PBE predicts that a Cu atom occupying a Ni lattice site (next to 8 Fe, 3 Ni and 1 Pt) in Fe-Pt-Ni compound Fe5PtNi4 (space group P2/m) (12.5% Cu doping) has a DOS within ~0.4 eV of E_F of 0.783 states/eV per atom, a spin polarization P close to the Fermi level of -48.68 %, a net magnetic moment of the simulation cell (spin only) of 31.89 μ_B and a highest spin moment of any atom of 2.708 μ_B.
SevenNet-0+D3(BJ) (machine-learned potential) gives indium aluminum nitride (InAl2N3) (space group Pm) a formation energy from the elements of -0.95 eV per atom.
r2SCAN gives lanthanum rhodium antimonide (LaRhSb) (space group P-62m) a DOS within ~0.4 eV of E_F of 0.422 states/eV per atom.
PBE gives a fcc Co(110) slab (slab thickness = 8.7 Å) an average nearest-neighbor distance ⟨d_NN⟩ of 2.391 Å, a slab thickness between the outermost nuclei of 7.218 Å and a shortest nearest-neighbor distance of 2.359 Å.
r2SCAN predicts that Ta4Nb2AsPC4 (space group Cm) has a DOS within ~0.4 eV of E_F of 0.473 states/eV per atom and a formation energy referenced to the Pm phases of Ta2NbPC2 and Ta2NbAsC2 of -0.637 meV/atom.
r2SCAN gives the (110) facet of magnesium oxide (MgO) (space group Fm-3m) (slab thickness = 19.3 Å) a theoretical E_g (direct) of 2.758 eV. As measured, bulk MgO (magnesia, Fm-3m) has a band gap of 7.8 eV.
PBEsol gives the (11-20) facet of Pd-Ni compound PdNi2 (space group P-3m1) (slab thickness = 6.5 Å) a surface energy of 2.17 J/m^2.
r2SCAN gives a neutral Hf vacancy in HfO2 (space group Pca21) (24-atom cell) an average outward breathing displacement of the defect's nearest neighbours of 0.213 Å and a maximum host-atom displacement of 0.781 Å.
LDA predicts that yttrium scandium indium nitride (Y2Sc2InN5) (space group I4/mmm) (remark: doubtful: it includes the strain energy of another functional's geometry) has a formation energy from the elements of -1.71 eV per atom.
PBEsol gives the (110) facet of V-Cr-Fe compound V2CrFe (space group P4/mmm) (slab thickness = 4.0 Å) (remark: doubtful) a DOS within ~0.2 eV of E_F of 1.487 states/eV per atom.
PET-OMat-S (machine-learned potential) predicts that Cu2ZnSnSSe3 (space group P1) has a cell volume per atom of 22.9 A^3/atom.
mBJ gives a neutral Ru vacancy in B20 RuGe (space group P213) (32-atom cell) a theoretical energy separation between the highest filled and lowest empty states of 0.000 eV.
PBE predicts that an alpha-Ti(11-20) slab (space group P63/mmc) (slab thickness = 8.7 Å) (remark: doubtful: it includes the strain energy of another functional's geometry) has a surface energy of 1.86 J/m^2. In the lab, Ti (P63/mmc) shows a mean surface energy of 1.7 J/m².
r2SCAN predicts that Pb4S2SeTe (space group C2/m) has a unit-cell parameter a of 14.45 Å, a b-axis lattice constant of 4.360 Å, a unit-cell parameter c of 7.543 Å, a density of 7.798 g cm⁻³, an average nearest-neighbor distance ⟨d_NN⟩ of 3.042 Å and a lattice angle β of the conventional cell of 99.93 °.
PBEsol gives the (110) facet of Fe-Co-Ni compound Fe5Co4Ni (space group P4/mmm) (slab thickness = 4.0 Å) a DOS within ~0.2 eV of E_F of 0.762 states/eV per atom, a spin polarization P close to the Fermi level of -49.79 % and a highest spin moment of any atom of 2.828 μ_B.
PBEsol predicts that an AgInSSe(11-20) slab (space group R3m) (slab thickness = 7.7 Å) has an electron affinity (EA) of 4.44 eV.
r²SCAN+D3(BJ)-ATM predicts that an isolated sheet of ordered Ge0.5Si0.5P (space group Cm) (2-layer slab) (remark: doubtful) has an electron affinity (EA) of 4.12 eV.
PBEsol gives a L12 Cu3Au(111) slab (space group Pm-3m) (slab thickness = 6.4 Å) (remark: doubtful: the k-mesh, or the interpolation on it, may be too coarse) a DOS within ~0.2 eV of E_F of 0.512 states/eV per atom.
r2SCAN gives Na2H6SeSO10 (space group P1) a mean Se–neighbor distance (4 nearest neighbors) of 1.655 Å.
Stillinger-Weber (force field) predicts that ZnHg8S3Te6 (space group P31m) has a transverse sound velocity v_t of the polycrystalline aggregate of 1.480 km s⁻¹ and a Debye temperature from elastic constants of 159.6 K.
PBEsol gives a neutral Si vacancy (site 1 of 5) in SnSi5 (space group P3m1) (24-atom cell) an average outward breathing displacement of the defect's nearest neighbours of -0.363 Å and a maximum host-atom displacement of 0.883 Å.
optB88-vdW gives a neutral Ir-on-La antisite in LaIrSi3 (space group I4mm) (25-atom cell) a DOS within ~0.4 eV of E_F of 0.317 states/eV per atom.
PET-OMat-S (machine-learned potential) predicts that titanium iridium nickel germanide (Ti2IrNiGe2) (space group Pmn21) has a compression modulus of 168 GPa.
optB88-vdW predicts that a (11-20) film of AlBN2 (about 7 Å thick (on the ordered crystal's own axes), with Ga for the outermost Al) has an ionization potential of 5.47 eV.
PBEsol predicts that a SnGeSeTe(11-20) slab (space group R3m) (slab thickness = 4.2 Å) has an ionization potential of 4.69 eV.
PBE predicts that the (100) facet of iron rhodium antimonide (FeRh2Sb) (space group I4/mmm) (slab thickness = 8.1 Å) has a magnetic moment of 0.92 μB/atom.
PBE predicts that the (001) surface of SnF2 (space group P41212) (6.3 Å film) has a theoretical band gap of 2.81 eV.
PBEsol gives a hexagonal close-packed Zn(10-10) slab (slab thickness = 13.6 Å) (remark: doubtful) a DOS within ~0.4 eV of E_F of 0.239 states/eV per atom.
PET-OMAD-S (machine-learned potential) predicts that an Au atom occupying an Ag lattice site in Na-Ag-In compound Na3AgIn2 (space group Fd-3m) (substitution level 1/4) has a ΔE_sub of -0.55 eV.
PBE predicts that manganese sulfide (MnS) (space group Fm-3m) (remark: not the ground state; doubtful: it includes the strain energy of another functional's geometry) has a formation energy from the elements of -0.43 eV per atom. In experiments on MnS (α, Fm-3m), the formation enthalpy is -51.2 kcal/mol (298 K).
PBEsol gives an isolated sheet of sodium silver bismuth chloride (NaAgBi2Cl8) a mixing enthalpy ΔH_mix with respect to AgBiCl4 and NaBiCl4 in the same 2D structure of 0.208 meV/atom.
PBE0@PBE gives an antifluorite Li2Se(111) slab (slab thickness = 10.3 Å) an electron affinity (EA) of 0.86 eV.